DFT results

RuOsAl2 [Fm-3m]; DFT (r2SCAN); median-to-maximum ratio of the plasma frequencies along the three principal axes: 1; imaginary part of the interband dielectric function averaged over 800–2500 nm: 2.3; volume-normalized absorption cross-section of a small spherical particle in water, averaged over λ = 700–1350 nm: 1.5 μm² per μm³; volume-normalized absorption cross-section of a small spherical particle in water, averaged over λ = 400–700 nm: 29.4 μm² per μm³
Ca₃O₂ [P3̄m1, No. 164]; r²SCAN+rVV10 (remark: only rough, in a semimetal); median-to-maximum ratio of the plasma frequencies along the three principal axes: 1
KBa₃Bi₄O₁₂ [Pmm2, No. 25]; DFT (r2SCAN); median-to-maximum ratio of the plasma frequencies along the three principal axes: 0.99; imaginary part of the interband dielectric function averaged over 800–2500 nm: 1.0; volume-normalized absorption cross-section of a small spherical particle in water, averaged over λ = 700–1350 nm: 37.6 μm² per μm³; volume-normalized absorption cross-section of a small spherical particle in water, averaged over λ = 400–700 nm: 8.0 μm² per μm³
LiNb₂O₅ [Cmcm, No. 63]; DFT (r2SCAN); median-to-maximum ratio of the plasma frequencies along the three principal axes: 0.23; imaginary part of the interband dielectric function averaged over 800–2500 nm: 9.3; volume-normalized absorption cross-section of a small spherical particle in water, averaged over λ = 700–1350 nm: 25.0 μm² per μm³; volume-normalized absorption cross-section of a small spherical particle in water, averaged over λ = 400–700 nm: 4.6 μm² per μm³